We ran optB86b-vdW on hexagonal Mg1 Na2 Sn1 (P6_3/mmc, hexagonal) and found that its formation energy from the elements is -0.2 eV atom⁻¹.
When tetragonal Be8 Ge3 Ni1 P16 Si4 (I-4, tetragonal) is calculated with HSE06 hybrid DFT, the calculated energy gap is 0.1 eV.
We ran HSE06 hybrid DFT on LaYO3 (Ibca) and found that its calculated energy gap is 5.2 eV.
We ran r²SCAN+rVV10 on rhombohedral ordered ZnSe0.2S0.8 (R3m, rhombohedral) and found that its calculated energy gap is 2.1 eV.
When the (010) surface of orthorhombic rubidium cadmium chloride (Pnma, orthorhombic) is calculated with r²SCAN+rVV10, the surface energy is 0.4 J/m².
When rhombohedral O12 Sc6 Se1 (R-3, rhombohedral) is calculated with HSE06 hybrid DFT, the calculated energy gap is 4.5 eV.
We ran r²SCAN+rVV10 on monoclinic C3 Hg1 K1 N3 O3 (P2_1/c, monoclinic) and found that its bulk modulus K is 21 GPa.
We ran r²SCAN+rVV10 on Suzuki-type Li6MgCl8 (Fm-3m) and found that its modulus of elasticity in shear is 22 GPa and its Young's modulus is 54 GPa.
When tetragonal C1 N4 Sc5 (I4/m, tetragonal) is calculated with r²SCAN+rVV10, the bulk modulus K is 204 GPa.
When tetragonal Co1 Ga5 Sc1 (P4/mmm, tetragonal) is calculated with r2SCAN meta-GGA, the total magnetic moment per atom is 0.0 Bohr magnetons per atom.
When triclinic As1 In3 Se6 (P-1, triclinic) is calculated with HSE06+D3, the formation energy from the elements is -0.5 eV atom⁻¹.
We ran r2SCAN meta-GGA on the (001) surface of L10 CrPt (P4/mmm, tetragonal) and found that its surface energy is 2.5 J/m².